Computed values

crystal & space group & case & method & remark & result \\
\hline
CuAu-type GaInAs2 & - & Si_In–V_Ga center, ordered alloy, ground-state structure in each charge state & HSEsol & not checked against measurements & relaxation volume (charge -1, Fermi level at the valence band top) -30.6 Å³; relaxation volume (charge -1, Fermi level at the conduction band bottom) -45.9 Å³; slope of the formation energy with tensile biaxial strain in the (001) plane (charge -1, Fermi level at the valence band top) 125 meV/%; slope of the formation energy with tensile strain under uniaxial stress along [100] of the tetragonal cell (charge -1, Fermi level at the valence band top, minimum over orientations) 51 meV/%; slope of the formation energy with tensile strain under uniaxial stress along [100] of the tetragonal cell (charge -1, Fermi level at the valence band top, maximum over orientations) 71 meV/% \\
beta-Ga2O3 & C2/m & Sn on Ga's site next to a vacancy of Ga, in its lowest form at each charge & DD-r2SCAN & not checked against measurements & relaxation volume (charge 0) 2.5 Å³ \\